Formula & Case & Functional & Remark & Closest platinum–lanthanum distance, charge state -3 [Å] \\
\hline
bixbyite lanthanum oxide & Pt at an interstitial site ($\mathrm{Pt_{i}}$) & HSE & the guest may have taken a host atom's site; this charge state isn't settled & 2.68 \\